{"formula": "CaO2", "sg": "C2/c", "case": "(010) surface, 7.1 Å film", "xc": "HISS", "VBM depth below vacuum [eV]": 5.7}
{"formula": "rhombohedral scandium indium aluminum nitride ScIn₂AlN₄", "sg": "R3m, rhombohedral", "case": "(112̄0) facet, slab thickness = 7.9 Å", "xc": "hybrid DFT (HSE06)", "remark": "doubtful: the k-mesh, or the interpolation on it, may be too coarse", "VBM depth below vacuum [eV]": 4.7}